With RPA, on RPBE's structures, we obtain for a (0001)-oriented Cu₂HfAs₂ surface (P3̄m1) (sites: 1) a RPA adsorption energy of OH of 1.29 eV.
With RPA, on RPBE's structures, we obtain for a (001)-oriented ZnAuRh surface (Pmma) (sites: 1) a RPA adsorption energy of OH of 1.13 eV.